RPBE predicts that Ti3MnCo4(01-18) [R-3m] (remark: on (01−18), O next to Ti, H to Co and Ti) has a dissociation barrier of adsorbed H2O (RPBE) of 0.34 eV and a RPBE transition-state energy for H2O dissociation of -0.28 eV. DFT-HSE06 gives ordered LaTa0.5Nb0.5P2O12S [P1] a net spin moment of 0.0 μ_B/atom.